transition-state theory on optB88-vdW//r²SCAN+rVV10 run on amorphous SiO2 with 4.1 OH per nm², reaction O-H* + MoF6 → O-MoF5* + HF at a full inhibitor layer of bis(dimethylamino)dimethylsilane (bound by SiMe2(NMe2)2 + H* → SiC4H12N* + C2H7N; 2.1 per nm²), 1.45 nm² cell, gas at 10 Pa (remark: not checked against measurements; one patch of a glass that a learned potential made; the slab has a lower form; with estimated vibrations) finished: log10 of the site-normalized net reaction rate in s⁻¹ at 250 °C, with competing channels neglected = -6.1, log10 of the site-normalized net reaction rate in s⁻¹ at 400 °C, with competing channels neglected = -4.9, log10 of the site-normalized net reaction rate in s⁻¹ at 550 °C, with competing channels neglected = -4.0